| Formula | Space group | Method | Formation energy [eV atom⁻¹] |
|---|---|---|---|
| Ti6Ir7Al16 | Fm-3m, No. 225 | r2SCAN+D3(BJ)-ATM+SOC | -0.84 |